{"compound": "cadmium(II) telluride (CdTe)", "space_group": "F-43m", "system": "aluminum on the cadmium sublattice at the Cd-core 30° Shockley partial dislocation, Burgers vector 1/6⟨112⟩, line along ⟨110⟩, glide plane (111), core structure: glide set, unreconstructed, one defect per 18.5 Å of line", "method": "DFT (r2SCAN)", "shortest interatomic distance to Al at the core in charge state +1 [Å]": 2.64, "q_Löwdin(Al) at the dislocation core, defect charge q = +1 [e]": 0.25, "distance of the lowest-energy site from the dislocation core centre, charge state +1 [Å]": 6.4, "excess Voronoi volume, in the undecorated dislocation core, of the lowest-energy site for defect charge +1 [%]": -1.2}